DFT results

Ag2Au5Al2 (C2/m) by r²SCAN -> main component Vzz of the EFG tensor at Ag 2.75 ×10²¹ V/m², silver electric field gradient (EFG) asymmetry parameter 0.58, main component Vzz of the EFG tensor at Al 1.79 ×10²¹ V/m², aluminum electric field gradient (EFG) asymmetry parameter 0.54, magnitude of the Al quadrupole coupling constant 6.36 MHz, frequency of the uppermost Al NQR line 1.81 MHz